First-principles data

Within r2SCAN meta-GGA, Rb2Zr(PO4)2 (P-3) is found to have an occupation n_2p per O atom of 5.0 and a band center ε_2p − E_VBM of occupied O states of -2.37 eV.
LaScIn6 (P4/mmm) was studied in r2SCAN meta-GGA, where its occupation n_5d per La atom equals 2.5, its occupied La 5d band center relative to the Fermi level equals -2.20 eV, its occupation n_4f per La atom equals 0.1, its occupied La 4f band center relative to the Fermi level equals -1.12 eV, its occupation n_3d per Sc atom equals 2.0 and its occupied Sc 3d band center relative to the Fermi level equals -1.56 eV.
Zr3Te (P4/mmm) was studied in r2SCAN meta-GGA, where its occupation n_4d per Zr atom equals 3.2, its occupied Zr 4d band center relative to the Fermi level equals -1.48 eV, its occupation n_5s per Te atom equals 1.6, its occupied Te 5s band center relative to the Fermi level equals -13.01 eV, its occupation n_5p per Te atom equals 4.2 and its occupied Te 5p band center relative to the Fermi level equals -4.89 eV.
Within r2SCAN meta-GGA, BiBS3O12 (C2/c) is found to have an occupation n_3p per S atom of 1.3, a band center ε_3p − E_VBM of occupied S states of -6.41 eV, an occupation n_2p per O atom of 4.8 and a band center ε_2p − E_VBM of occupied O states of -3.07 eV.
Sc4AsPTe2 (P2/m) was studied in r2SCAN meta-GGA, where its occupation n_3p per P atom equals 4.1, its occupied P 3p band center relative to the Fermi level equals -3.56 eV, its occupation n_5s per Te atom equals 1.7, its occupied Te 5s band center relative to the Fermi level equals -12.29 eV, its occupation n_5p per Te atom equals 4.7 and its occupied Te 5p band center relative to the Fermi level equals -3.90 eV.
Zr2Rh3Cu4 (C2/m) was studied in r2SCAN meta-GGA, where its occupation n_4d per Zr atom equals 3.1, its occupied Zr 4d band center relative to the Fermi level equals -2.95 eV, its occupation n_4d per Rh atom equals 8.4, its occupied Rh 4d band center relative to the Fermi level equals -2.62 eV, its occupation n_3d per Cu atom equals 9.7 and its occupied Cu 3d band center relative to the Fermi level equals -2.99 eV.
Within r2SCAN meta-GGA, KAc4F13 (I-4) is found to have an occupation n_3p per K atom of 6.0, a band center ε_3p − E_VBM of occupied K states of -9.07 eV, an occupation n_6d per Ac atom of 0.8, a band center ε_6d − E_VBM of occupied Ac states of -2.03 eV, an occupation n_5f per Ac atom of 0.4 and a band center ε_5f − E_VBM of occupied Ac states of -1.52 eV.
Within r2SCAN meta-GGA, ZrTiAl (P63/mmc) is found to have an occupation n_4d per Zr atom of 3.2, an occupied Zr 4d band center relative to the Fermi level of -1.52 eV, an occupation n_3d per Ti atom of 2.9, an occupied Ti 3d band center relative to the Fermi level of -1.13 eV, an occupation n_3p per Al atom of 2.5 and an occupied Al 3p band center relative to the Fermi level of -2.06 eV.